At the r²SCAN level, a Ga atom (neighbours O at 1.78, 1.84, 1.86 and 1.97 Å; nearest metal Ga at 2.94 Å; 3.69 Å from the defect) at an O vacancy with one H 3.6 Å away (charge 0; as H on metal; the missing O was bonded to 1 In, 2 Ga and 1 Zn; the metals nearest to the vacant site are Ga at 1.8 Å, Zn at 2.7 Å, Ga at 3.0 Å, Ga at 3.4 Å and Ga at 3.7 Å) in amorphous InGaZnO4 of low density (4.75 g/cm³) (remark: a learned potential made the glass; this form is never the stable one in HSE06) shows a site-projected s spin magnetisation (PAW sphere) of 0.003 electrons, a p contribution to the atom's net spin in its projector augmented-wave (PAW) sphere of 0.004 electrons and a d spin density integrated over the atom's PAW sphere of 0.001 electrons.